crystal	symmetry	case	theory	remark	calculated band gap Eg [eV]
Hf₂Zr₂TiCrN₆	C2	-	HSE06	not the ground state	0.00
Cu₂Al₂S₃O	Pm	-	HSE06	-	1.78
Rn	P6₃/mmc	external pressure of 3 GPa	SCAN+rVV10	-	5.31
Cd₂HgS₃	P6₃mc	-	HSE06	-	1.44